{"formula": "4H-SiC", "sg": "P63mc", "case": "Fe on Si's site, 4H polytype, charge +1, spin 3/2, on the hexagonal site of Si, about C3v symmetry, nucleus: C with 3 Si at 1.87 to 1.88 Å and 1 Fe at 1.94 Å, 1.94 Å from the atom with the most spin", "xc": "PBEsol on HSE06 geometries", "remark": "the ground state is unsure; not a gapped ground state in this method", "isotropic ¹³C hyperfine coupling constant [MHz]": 9.42, "dipolar part of the ¹³C hyperfine interaction, (A∥ − A_iso)/2 [MHz]": 4.78, "net spin within the atom's Voronoi cell [electrons]": 0.188}